First-principles data

We ran r²SCAN+rVV10 on layered hexagonal (held flat) Al0.67Sc0.33N with Ca on 12.5% of the cation sites and compensating vacancies on 4.17% of the N sites (stress-free, one quasi-random Al26Sc16Ca6N46 cell) (remark: not checked against measurements) and found that its energy relative to the wurtzite phase is 44.9 meV per formula unit. We ran r2SCAN meta-GGA on (Zn, Zr)-codoped GaN in the rocksalt structure (25% and 25% of cation sites, respectively) (stress-free, one quasi-random Ga24Zn12Zr12N48 cell) (remark: the same calculation in r2SCAN+rVV10 missed its lab check) and found that its energy relative to the wurtzite phase is 422.9 meV per formula unit. We ran r²SCAN+rVV10 on rock-salt GaN doped with 33.3 at.% Sc (cation basis) (stress-free, one quasi-random Ga32Sc16N48 cell) (remark: this method missed its lab check) and found that its energy relative to the wurtzite phase is 352.8 meV per formula unit. We ran DFT-LDA on rock salt AlN with Ca on 16.7% of the cation sites and Hf on 16.7% of the cation sites (stress-free, one quasi-random Al32Ca8Hf8N48 cell) (remark: the same calculation in r2SCAN+rVV10 missed its lab check) and found that its energy relative to the wurtzite phase is 123.8 meV per formula unit. When layered hexagonal (held flat) GaN with Ca on 12.5% of the cation sites and Hf on 12.5% of the cation sites (stress-free, one quasi-random Ga36Ca6Hf6N48 cell) is calculated with r2SCAN meta-GGA (remark: not checked against measurements), the energy relative to the wurtzite phase is 288.4 meV per formula unit. When zinc blende AlN with O on 6.25% of the anion sites and compensating vacancies on 2.08% of the cation sites (stress-free, Al47N45O3 cell) is calculated with DFT-LDA (remark: not checked against measurements), the energy relative to the wurtzite phase is 48.3 meV per formula unit. We ran DFT (PBEsol) on B3-type Al0.67Sc0.33N:Ge with cation-site occupancies of 12.5% Ge and 4.17% compensating vacancies (stress-free, one quasi-random Al24Sc16Ge6N48 cell) (remark: not checked against measurements) and found that its energy relative to the wurtzite phase is 96.2 meV per formula unit. When layered hexagonal (held flat) ZnO with Be on 4.17% of the cation sites (stress-free, one quasi-random Zn46Be2O48 cell) is calculated with HSE06 on r²SCAN+rVV10 geometries (remark: not checked against measurements), the energy relative to the wurtzite phase is 147.4 meV per formula unit.